## 3R-CaSi2 (space group R-3m), Sb substituting for Si, under -1.2% of biaxial strain in the (0001) plane, 3.12% Sb
DFT (PBE) results
density of states within about 0.4 eV of the Fermi energy: 0.247 states/eV per atom

## ordered TaAs0.5P0.5 (space group Imm2), (010) surface plane, 10.1 Å film
DFT (LDA) results
mean nearest-neighbour distance: 2.495 angstrom
slab thickness between the outermost nuclei: 8.760 angstrom
minimum interatomic distance: 2.441 angstrom

## GaP, (110) surface plane, 5.8 Å film
PBE0@PBE results
electron affinity (EA): 4.51 eV
measured: electron affinity = 3.45 eV (single crystal, (110) face, cleaved surface, approximate preliminary value, photoemission)

## Ga3AlSbPAs2 (space group Pm)
DFT (PBEsol) results
remark: doubtful
harmonic mean of the directional hole effective masses: 0.291 m_0

## HfTi2Fe (space group P4/mmm)
DFT (LDA) results
density of states within about 0.2 eV of the Fermi energy: 1.069 states/eV per atom
mean carrier speed at the Fermi energy: 2.999 10⁵ m/s
isotropic shear modulus μ (Hill approximation): 58.63 GPa
modulus of elasticity (Hill average): 155.7 GPa
stiffness matrix element C11: 284.3 GPa
stiffness matrix element C12: 84.88 GPa

## anti-CdI2-type Ti2O, (10-10) surface plane, 5.2 Å film
DFT (LDA) results
density of states within about 0.2 eV of the Fermi energy: 1.659 states/eV per atom

## ZnO, (10-10) surface plane, 11.4 Å film
PBEsol+D3(BJ) results
remark: doubtful: it includes the strain energy of another functional's geometry
γ_surf: 1.20 J/m2

## MgGeN2 (space group R-3m), (10-10) surface plane, 5.1 Å film
DFT (PBE) results
remark: doubtful: it includes the strain energy of another functional's geometry
γ_surf: 1.59 J/m2

## Bi2Sb2S3Te3, substitutional lead on the antimony site (6-fold site) in a sheet, 1 in 4
HSE03 results
calculated largest gap near EF: 1.212 eV
calculated E_LUMO − E_HOMO: 0.000 eV
maximum local spin moment: 0.081 Bohr magnetons

## ordered Sn0.25Si0.25Ge0.5 (space group R3m), (11-20) surface plane, 8.2 Å film, hydrogen-capped
DFT (LDA) results
remark: doubtful: it includes the strain energy of another functional's geometry
surface formation energy with respect to the bulk and H2 molecules: 0.204 J/m2

## Ta2NbC3 (space group P-3m1), neutral carbon self-interstitial, 24-atom cell, from the pure elements
DFT (r2SCAN) results
ΔEf: 5.44 eV

## MoWO6 (space group P4/mmm), V substituting for W, 1 in 4
DFT (PBE) results
a: 5.379 angstrom
unit cell dimension c: 3.808 angstrom
average nearest-neighbor distance at the 6-coordinate dopant site: 1.883 angstrom
ΔV_atom/V_atom: -1.027 %

## C2As2Te (space group P-3m1), substitutional iodine on the tellurium site, 1 in 7
PET-OMat-S (machine-learned potential) results
remark: doubtful: it includes the strain energy of another functional's geometry
ΔE_sub: 0.81 eV

## TaW2Mo2 (space group I4/mmm), (110) surface, 4.5 Å film
EAM (force field) results
γ_surf: 2.23 J/m2

## berndtite (SnS2) (space group P-3m1), free-standing 2D crystal, 1 layer
hybrid DFT (HSE06) results
electron affinity (EA): 4.93 eV
measured: SnS2 (P-3m1): electron affinity = 4.2 eV

## chalcopyrite Ga0.5Al0.5P, neutral aluminum-site vacancy, 32-atom cell
DFT (r2SCAN) results
remark: doubtful
net spin magnetization integrated over the cell: 0.185 Bohr magnetons
maximum local spin moment: 0.022 Bohr magnetons